{"compound": "triclinic BrCl8Pu2", "space_group": "P-1", "method": "r²SCAN+rVV10", "plutonium 6d occupation number per atom": 2.2, "plutonium 5f occupation number per atom": 4.9, "DOS-weighted average of E − E_VBM over occupied Pu 5f states [eV]": -1.21, "bromine 4p occupation number per atom": 5.0, "DOS-weighted average of E − E_VBM over occupied Br 4p states [eV]": -1.81, "chlorine 3p occupation number per atom": 5.2}
{"compound": "monoclinic B5CeO10Zn", "space_group": "P21/c", "method": "r²SCAN+U", "cerium 5d occupation number per atom": 1.1, "DOS-weighted average of E − E_VBM over occupied Ce 5d states [eV]": -5.45, "cerium 4f occupation number per atom": 1.2, "DOS-weighted average of E − E_VBM over occupied Ce 4f states [eV]": -0.28, "zinc 3d occupation number per atom": 10, "DOS-weighted average of E − E_VBM over occupied Zn 3d states [eV]": -6.57}
{"compound": "tetragonal BiNaRh", "space_group": "P4/nmm", "method": "r2SCAN", "rhodium 4d occupation number per atom": 8.5, "centroid of the occupied Rh 4d PDOS (EF = 0) [eV]": -2.60, "bismuth 6s occupation number per atom": 1.7, "centroid of the occupied Bi 6s PDOS (EF = 0) [eV]": -11.63, "bismuth 6p occupation number per atom": 3.6, "centroid of the occupied Bi 6p PDOS (EF = 0) [eV]": -3.35}
{"compound": "rhombohedral Eu6O12Se", "space_group": "R-3", "method": "r2SCAN", "europium 5d occupation number per atom": 1.1, "DOS-weighted average of E − E_VBM over occupied Eu 5d states [eV]": -3.12, "europium 4f occupation number per atom": 6.2, "DOS-weighted average of E − E_VBM over occupied Eu 4f states [eV]": -0.96, "selenium 4p occupation number per atom": 1.5, "DOS-weighted average of E − E_VBM over occupied Se 4p states [eV]": -6.63}